DFT results

compound & symmetry & case & functional & result \\
\hline
ZnGeN2 & R3m & at 10 GPa & PBEsol & lattice constant a 3.126 Å; lattice constant c 15.48 Å; density 6.313 g/cm³; mean distance to the nearest neighbour 1.846 Å \\
Fe7 Ni1 & P-6m2, hexagonal & uniaxial strain ∥ [0001]: -2% & EAM (force field) & volume 11.7 Å³/atom \\